Computed values

[LAK on r2SCAN geometries] amorphous oxide of In and Ga in the atomic ratio 1:5, O atom (of a hydroxyl; neighbours Ga at 2.03 Å (which has 3 O), Ga at 2.05 Å (5 O), Ga at 2.18 Å (5 O); H at 0.987 Å; 0.99 Å from the defect) at interstitial H (charge -1; as a hydroxyl; nearest metals Ga at 2.5 Å, Ga at 2.5 Å, Ga at 2.6 Å, Ga at 2.6 Å and Ga at 3.0 Å) (remark: such values missed their lab check; a learned potential made the glass; metals trap two of the electrons, and in HSE06 such forms are almost never as stable as charge +1): C_Q(¹⁷O) = -4.65 MHz, η_Q = 0.22
[rev-vdW-DF2] bilayer of GaSe-type GaInSe2 (Se-In-Ga-Se from the bottom) on ZrSe2 in AbC AbbA stacking, sites lettered from the bottom, anions in capitals, strained to a common lattice (remark: not checked against measurements): potential step ΔV (upper minus lower vacuum) = 298.7 mV, rigid-layer shear (C) mode frequency = 15.0 cm-1, rigid-layer breathing mode frequency = 28.3 cm-1
[G0W0@ωB97X-D3(BJ)//ωB97X-D3(BJ)] gaseous MgH(NHMe), name: hydrido(methylamido)magnesium (remark: not checked against measurements): E_B of occupied level 2 (numbered from the HOMO, degenerate levels grouped) = 10.3 eV, E_B of occupied level 3 (numbered from the HOMO, degenerate levels grouped) = 11.6 eV, E_B of occupied level 4 (numbered from the HOMO, degenerate levels grouped) = 13.7 eV, E_B of occupied level 5 (numbered from the HOMO, degenerate levels grouped) = 14.3 eV, E_B of occupied level 6 (numbered from the HOMO, degenerate levels grouped) = 15.4 eV, E_B of occupied level 7 (numbered from the HOMO, degenerate levels grouped) = 21.0 eV
[spin-polarized r2SCAN+rVV10 on geometries relaxed without spin] ferroelectric o-phase (Pca21) Hf0.5Zr0.5O2 (001) layer between two grounded O-terminated RuO2 (100) contacts, 8 cation planes thick, ordered alloy, rutile RuO2 strained to fit the film, abrupt single-domain model, polarization counted from cubic fluorite, with 1 O added for each outermost cation at its top interface, polarized toward the top interface (remark: not checked against measurements; an energy is sensitive to spin; the reference film became distorted at an interface; includes any change in the interface's reconstruction): energy of the oxidized interface relative to the stoichiometric one (uncorrected, referenced to O2 at 0 K) = -0.03 eV per O added
[harmonic transition-state theory on RPBE//rev-vdW-DF2] the reaction PtO(MeCp)* → Pt(MeCp)* + O* on Pt(111): log₁₀(k_−1/s⁻¹), reverse step, per site with θ = 1 for each reacting adsorbate, T = 300 °C = 1.9
[HSE] AlInP2 in P-4m2, No. 115, Ni-on-Al substitution (Ni_Al) (remark: less sure for a partly filled d or f shell; this method missed its lab check): acceptor level (-/0) above E_v = 0.27 eV, acceptor level (-/0) below E_c = 1.99 eV, double acceptor level (2-/-) above E_v = 1.77 eV, double acceptor level (2-/-) below E_c = 0.49 eV
[r²SCAN] Co replacing Al at the Σ7 (321) symmetric tilt boundary about [-111] in CsCl-type RuAl, one solute atom per 1.00 nm² (remark: not checked against measurements; the host has moments that may be an artifact): effect of solute on work of separation, per solute atom, Rice-Wang (positive = cohesion-enhancing, negative = embrittling), without solute rearrangement to other surface sites = 0.17 eV, change in work of separation per unit area (solute left in its as-cleaved position) = 0.03 J/m^2, FS segregation energy of the solute from a substitutional site in bulk RuAl, solute remaining at the site exposed by cleavage (negative = bound) = -0.05 eV
[GGA-PBEsol] a-InGaZnO4 (6.9 OH/nm²), band of the wag of CH2 bonded to C and N (mixed with the umbrella of CH3 bonded to C; 2 modes per cell) at the reacting site before the step O-SiH2(NEt2)* + H2O → O-SiH2(OH)* + HNEt2 (earlier: SiH2(NEt2)2 binds at O-H and loses NEt2 as HNEt2), 1.2 nm² cell (remark: not checked against measurements; one small patch, and a learned potential made the glass): I_IR per cell (E ⊥ surface) = 9.7 km/mol
[binary-encounter-Bethe (BEB) theory on Hartree-Fock orbitals with an ωB97M-V threshold] gaseous CrCp(CO)(NO), name: carbonyl(cyclopentadienyl)(nitrosyl)chromium (remark: not checked against measurements; its ionization threshold is unsure; spin-contaminated): peak electron-impact TICS = 18.5 Å², electron ionization (EI) cross-section peak energy = 86 eV
[optB86b-vdW] a 6-layer stack of MoSe2 in AbA BcB CaC AbA BcB CaC stacking, sites lettered from the bottom, anions in capitals (remark: not checked against measurements; sensitive to the choice of valence shells): interlayer binding energy per interface = 24.98 meV Å⁻²
[ωB97M-V//ωB97X-D3(BJ)] the gas-phase ligand exchange Si(CH3)2(OCH3)2 + Al(CH3)3 → Si(CH3)3(OCH3) + Al(CH3O)(CH3)2: quantum tunnelling correction factor at 100 °C from the Eckart model for the highest transition state = 1, quantum tunnelling correction factor at 200 °C from the Eckart model for the highest transition state = 1, quantum tunnelling correction factor at 300 °C from the Eckart model for the highest transition state = 1, quantum tunnelling correction factor at 400 °C from the Eckart model for the highest transition state = 1
[HSE06-D3(BJ)//r2SCAN+rVV10] fluorinated anatase TiO2(101) surface bearing 10.3 F per nm², reaction Ti* + 4 F* + 2 HCOOH(g) → Ti vacancy + TiF2(HCOO)2(g) + 2 HF(g) at a top Ti atom (originally bonded to 4 O and 2 F), 1.16 nm² cell (remark: r2SCAN+rVV10 missed its lab check on which materials etch): overall reaction energy per removed atom = 4.40 eV